Calculated properties

When V_O+H near the interface of the HfO₂/SiO₂/Si(001) stack (model 2) (top interface SiO₂/Si(001), no. 1, 0.0 Å on the Si side) is calculated with DFT-HSE06 (remark: one site in one model; this method missed its lab check), the isotropic Si-29 hyperfine coupling constant of the atom with the largest spin density, charge state 0 is -313.2 MHz.